DFT results

Calculations on oxygen replacing carbon (OC) in zincblende SiC (q = +2, n_def = 1 × 10²⁰ cm⁻³, no scattering by free carriers) with PBEsol (partly with r²SCAN force constants) + T-matrix and Boltzmann transport (remark: the same calculation in r2SCAN missed its lab check on dopants that give free carriers; the defect's scattering is probably a little low; may not be converged in the phonon mesh) yield a reduction of the lattice thermal conductivity at 300 K of 42 % and an added thermal resistivity at 300 K of 1.5 m K/kW.